rhombohedral Ba1 Ra1 S2 (space group R-3m, rhombohedral); DFT-r2SCAN; magnetic moment: 0.0 μB/atom
trigonal In1 S1 Tl1 (space group P31m, trigonal); vdW-DF3-opt2; magnetic moment: 0.0 μB/atom
tetragonal thallium(I) borohydride (space group P4/nmm, tetragonal); DFT-r2SCAN; magnetic moment: 0.0 μB/atom
tetragonal Bi2 Na1 (space group P4/mmm, tetragonal); r²SCAN+rVV10; magnetic moment: 0.0 μB/atom
tetragonal In1 O4 Re1 (space group I41/a, tetragonal); r²SCAN+rVV10; magnetic moment: 0.0 μB/atom
trigonal Ba3 In2 Mo1 O9 (space group P-3m1, trigonal); DFT-r2SCAN; magnetic moment: 0.0 μB/atom
cubic neptunium hexaboride (space group Pm-3m, cubic); DFT-r2SCAN; magnetic moment: 0.0 μB/atom
cubic In3 Se4 V1 (space group I-43m, cubic); DFT-PBE; magnetic moment: 0.0 μB/atom